crystal	symmetry	functional	result
AgYTe2	P-42_1m, No. 113	BEEF-vdW	elastic constant C44 23.55 GPa; Poisson's ratio (Hill average) 0.287; longitudinal speed of sound in a polycrystal 3.269 km/s; transverse speed of sound in a polycrystal 1.788 km/s; elastic Debye temperature 189.8 K
W2MoV8Hf	P3m1, No. 156	PET-OMat-S (machine-learned potential)	elastic constant C44 60.62 GPa; highest zone-centre vibration of the computed cell 390.9 cm⁻¹; energy of mixing from HfV8W3 and HfV8Mo3 in the P3m1 structure 0.701 meV/atom; Poisson's ratio (Hill average) 0.348; longitudinal speed of sound in a polycrystal 5.346 km/s; transverse speed of sound in a polycrystal 2.578 km/s
YLaO3	P-6m2, No. 187	MACE-MPA-0 (machine-learned potential)	elastic constant C44 21.86 GPa; Poisson's ratio (Hill average) 0.354; longitudinal speed of sound in a polycrystal 5.680 km/s; transverse speed of sound in a polycrystal 2.697 km/s; elastic Debye temperature 327.6 K
AlMn2	I4/mmm, No. 139	PET-OMat-S (machine-learned potential)	elastic constant C44 173.7 GPa; Poisson's ratio (Hill average) 0.237; longitudinal speed of sound in a polycrystal 7.569 km/s; transverse speed of sound in a polycrystal 4.446 km/s; elastic Debye temperature 650.1 K
Cu2Co	P-6m2, No. 187	EAM (force field)	elastic constant C44 41.14 GPa; Poisson's ratio (Hill average) 0.325; longitudinal speed of sound in a polycrystal 4.902 km/s; transverse speed of sound in a polycrystal 2.495 km/s; elastic Debye temperature 367.0 K
Ga2Ni2ScLa	P-3m1, No. 164	PET-OMat-S (machine-learned potential)	elastic constant C44 18.26 GPa; Poisson's ratio (Hill average) 0.364
Ni7Ti6	R-3m, No. 166	PET-OMat-S (machine-learned potential)	elastic constant C44 56.82 GPa; Poisson's ratio (Hill average) 0.294; longitudinal speed of sound in a polycrystal 6.151 km/s; transverse speed of sound in a polycrystal 3.321 km/s; elastic Debye temperature 467.1 K
Sn2Zr4CN	P-3m1, No. 164	PET-OMAD-S (machine-learned potential)	elastic constant C44 83.66 GPa; Poisson's ratio (Hill average) 0.268; longitudinal speed of sound in a polycrystal 5.444 km/s; transverse speed of sound in a polycrystal 3.063 km/s; elastic Debye temperature 393.2 K
NiMnSrAs2	I-4m2, No. 119	SevenNet-l3i5 (machine-learned potential)	elastic constant C44 22.61 GPa; Poisson's ratio (Hill average) 0.337; longitudinal speed of sound in a polycrystal 3.501 km/s; transverse speed of sound in a polycrystal 1.736 km/s; elastic Debye temperature 216.8 K
MgAgCuIn	F-43m	PBEsol	elastic constant C44 58.54 GPa; Poisson's ratio (Hill average) 0.359
Ni3Fe2Mn	P4/nmm, No. 129	MEAM (force field)	elastic constant C44 80.15 GPa; Poisson's ratio (Hill average) 0.328
Ti3Hf4C2N5	R3m, No. 160	PET-OMat-S (machine-learned potential)	elastic constant C44 168.6 GPa; Poisson's ratio (Hill average) 0.231
LuTeH	P-6m2	PET-OMAD-S (machine-learned potential)	elastic constant C44 60.46 GPa; Poisson's ratio (Hill average) 0.240; longitudinal speed of sound in a polycrystal 3.643 km/s; transverse speed of sound in a polycrystal 2.130 km/s; elastic Debye temperature 269.0 K
Zn3Mg4	P6_3/m, No. 176	MACE-MPA-0 (machine-learned potential)	elastic constant C44 17.53 GPa; Poisson's ratio (Hill average) 0.337; longitudinal speed of sound in a polycrystal 4.088 km/s; transverse speed of sound in a polycrystal 2.030 km/s; elastic Debye temperature 255.6 K
BaBePH	P3m1	SevenNet-l3i5 (machine-learned potential)	elastic constant C44 37.38 GPa; Poisson's ratio (Hill average) 0.304; longitudinal speed of sound in a polycrystal 5.096 km/s; transverse speed of sound in a polycrystal 2.704 km/s; elastic Debye temperature 345.6 K
CoIrTi4	P4/mmm, No. 123	PET-OMat-S (machine-learned potential)	elastic constant C44 78.70 GPa; Poisson's ratio (Hill average) 0.295; longitudinal speed of sound in a polycrystal 5.569 km/s; transverse speed of sound in a polycrystal 3.004 km/s; elastic Debye temperature 405.6 K